formula & case & functional & remark & result \\
\hline
bare Si(100), with buckled dimers (p(2×2)) & C atom (in CH3; bonded to 3 H, and to Si of the surface; one of 2 alike) of reacted InMe3 (split into CH3In (on Si) and 2 × CH3 (on Si)), coverage 0.85 per nm² & r²SCAN ΔSCF on r²SCAN+rVV10 geometries & its lab check passed, but had no case like this; other products may be lower & binding energy Eb of the carbon 1s level with respect to the vacuum level of the surface without adsorbates (calibrated to one measured line) 289.00 eV \\
gaseous 2,4-dimethyl-1,3-pentadiene (Hdmpd) & C atom (bonded to 3 C; the higher in binding energy of 2 such), free molecule & PBEsol ΔSCF on r²SCAN+rVV10 geometries & - & C 1s ionization potential (IP, relative to vacuum, aligned to one experimental line) 290.57 eV; C 1s CLS relative to C coordinated to 4 H in an isolated CH4 molecule -0.27 eV \\
clean Cu(111) & C atom (bonded to H, N and 2 C; one of 2 alike) of intact adsorbed SiH3(NiPr2), surface coverage 1.14 nm⁻² & RPBE ΔSCF on r²SCAN+rVV10 geometries & its lab check passed, but had no case like this; at best metastable, as a reacted form is lower; the hole is probably overscreened in this small cell & binding energy Eb of the carbon 1s level with respect to the Fermi energy after calibration to one experimental line 285.68 eV \\
hydroxylated (-111) surface of monoclinic ZrO2 with 4.5 bridging OH groups per nm² & C atom (bonded to H, N and C; one of 2 alike) of intact adsorbed pyridine, surface coverage 0.75 nm⁻² & r²SCAN ΔSCF on r²SCAN+rVV10 geometries & its lab check passed, but had no case like this & binding energy Eb of the carbon 1s level with respect to the vacuum level of the surface without adsorbates (calibrated to one measured line) 290.72 eV \\
dehydrated a-SiO2 (strained, exposed Si sites, 1.4 free OH nm⁻²) & C atom (bonded to H and 2 C) of intact adsorbed acetylacetone (enol), surface coverage 0.69 nm⁻² & PBEsol ΔSCF on r²SCAN+rVV10 geometries & its lab check passed, but had no case like this; one small patch, and a learned potential made the glass; the surface is metastable, as it has a lower form; at best metastable, as a reacted form is lower & binding energy Eb of the carbon 1s level with respect to the vacuum level of the surface without adsorbates (calibrated to one measured line) 291.12 eV \\
clean W(110) & C atom (in C3H7Si; bonded to 2 H, C and Si) of reacted Si(nPr)Cl3 (split into C3H7Si (on W) and 3 × Cl (on W)), surface coverage 0.88 nm⁻² & RPBE ΔSCF on r²SCAN+rVV10 geometries & its lab check passed, but had no case like this; other products may be lower & binding energy Eb of the carbon 1s level with respect to the Fermi energy after calibration to one experimental line 284.06 eV \\
clean Ru(0001) & C atom (bonded to H and 2 C, and to 2 Ru of the surface; one of 2 alike) of intact adsorbed RuCp2, surface coverage 0.99 nm⁻² & RPBE ΔSCF on r²SCAN+rVV10 geometries & its lab check passed, but had no case like this; partly dissociated, with a bond stretched by over 18%; at best metastable, as a reacted form is lower & binding energy Eb of the carbon 1s level with respect to the Fermi energy after calibration to one experimental line 284.62 eV \\
bare NiSi(010), in the setting Pnma, whose b is the shortest axis & C atom (bonded to O and 2 C, and to Si of the surface) of intact adsorbed acetone, coverage 0.89 per nm² & RPBE ΔSCF on r²SCAN+rVV10 geometries & its lab check passed, but had no case like this; the thin slab distorts; the surface is metastable, as it has a lower form & binding energy Eb of the carbon 1s level with respect to the Fermi energy after calibration to one experimental line 285.36 eV \\
clean Mo(110) & C atom (in C3H9Si; bonded to 3 H and Si) of the adsorbed product of the step SiHMe3 → SiMe3* + H*, surface coverage 0.89 nm⁻² & RPBE ΔSCF on r²SCAN+rVV10 geometries & its lab check passed, but had no case like this; the product may have lower forms & binding energy Eb of the carbon 1s level with respect to the Fermi energy after calibration to one experimental line 283.87 eV \\
clean Rh(111) & C atom (in C5O5W; bonded to O and W; one of 2 alike) of the adsorbed product of the step W(CO)5* → W(CO)4* + CO* (earlier: W(CO)6 dissociates at its bond to CO), surface coverage 1.01 nm⁻² & r²SCAN ΔSCF on r²SCAN+rVV10 geometries & its lab check passed, but had no case like this; the product may have lower forms & binding energy Eb of the carbon 1s level with respect to the Fermi energy after calibration to one experimental line 285.53 eV \\
AlN(10-10), with one NH2 on each top Al and one H on each top N & C atom (in CH3AlCl; bonded to 3 H and Al) of the adsorbed product of the step N-H* + AlMe2Cl → N-AlMeCl* + CH4, coverage 1.08 per nm² & r²SCAN ΔSCF on r²SCAN+rVV10 geometries & its lab check passed, but had no case like this; the product may have lower forms & binding energy Eb of the carbon 1s level with respect to the vacuum level of the surface without adsorbates (calibrated to one measured line) 287.86 eV \\
hydroxylated monoclinic HfO2(001), with 7.6 bridging OH per nm² & C atom (in C6H17HfN2O; bonded to 3 H and C; one of 2 alike) of the adsorbed product of the step O-Hf(NEtMe)3* + H2O → O-Hf(NEtMe)2(OH)* + HNEtMe (earlier: Hf(NEtMe)4 binds at O-H and loses NEtMe as HNEtMe), coverage 0.95 per nm² & PBEsol ΔSCF on r²SCAN+rVV10 geometries & its lab check passed, but had no case like this; the product may have lower forms & binding energy Eb of the carbon 1s level with respect to the vacuum level of the surface without adsorbates (calibrated to one measured line) 289.53 eV \\